Computed values

monoclinic Y2ZnInAl (P21/m) | r²SCAN | elastic stiffness C46: 3.7 GPa